Ru6NiAl7 (space group R-3), Ge substituting for Al (next to 1 Ni and 7 Ru), 1 in 14 by optB88-vdW → density of states within about 0.4 eV of the Fermi level 0.621 states/eV per atom
WMo₂C₃ (tungsten molybdenum carbide) (space group P-62m, hexagonal) by r²SCAN → density of states within about 0.4 eV of the Fermi level 0.194 states/eV per atom
TiAl3-type TaPd₃, substitutional Sc on the Ta site (Sc(Ta)), x_Sc = 11.1% by HSE → density of states within about 0.4 eV of the Fermi level 0.278 states/eV per atom
La₂Ni₂GeSi (space group P4mm, tetragonal) by vdW-DF-cx → density of states within about 0.4 eV of the Fermi level 0.844 states/eV per atom
Sc₂Ir₅B₂Si (space group P4/mbm, tetragonal) by HSE → density of states within about 0.4 eV of the Fermi level 0.184 states/eV per atom
Rh3Zn2Al (space group Cmmm) by r²SCAN → density of states within about 0.4 eV of the Fermi level 0.382 states/eV per atom
MnIn₂S₂Se₂ (space group Cm, monoclinic), substitutional Fe on the Mn site (Fe(Mn)), substitution level 1/4 by DFT-LDA → density of states within about 0.4 eV of the Fermi level 0.264 states/eV per atom, spin polarisation near the Fermi level 38.91 %, net spin moment of the cell 0.600 μB, largest spin moment on one atom 4.317 μB
Ti2PdSi2 (space group C2/m), neutral Pd-on-Ti antisite (site 1 of 2), 30-atom cell by r²SCAN → density of states within about 0.4 eV of the Fermi level 0.534 states/eV per atom